DFT results

B at the Σ19 (116)[1-10] symmetric tilt grain boundary in bcc Mo, one solute atom per 0.61 nm² by PBEsol (remark: the same calculation in r2SCAN missed its lab check) => min E_seg vs. interstitial solute in bulk Mo (E_seg < 0: segregation favored) -3.40 eV